Simulation summary

When cubic AlLaO3 (space group Pm-3m) is calculated with DFT-LDA, the theoretical band gap is 3.5 eV. As measured, AlLaO3 (amorphous) has a band gap of 5.6 eV.

We ran r²SCAN+D3(BJ) on Hf2ZrTiS2Se6 (space group Cm) (-1.5% biaxial strain in the (100) plane) (remark: doubtful: the gap is so narrow that the bands may be crossed or inverted) and found that its theoretical band gap is 0.0 eV.

We ran GGA-PBE on Zr2GeSiO8 (space group I-4m2) and found that its density is 4.883 g/cm³, its mean distance to the nearest neighbour is 1.777 Å, its lattice constant a is 6.730 Å, its lattice constant c is 6.174 Å and its mean distance from the Ge site to its 4 nearest neighbours is 1.755 Å.

When CrZrN2 (space group P4/mmm) ((001) in-plane biaxial strain of +0.75%) is calculated with r2SCAN meta-GGA, the volume is 11 Å³ per atom.